DFT results

When Ti2VSi2Ge [Cmmm] is calculated with r2SCAN, the calculated VBM–CBM gap is 0.00 eV.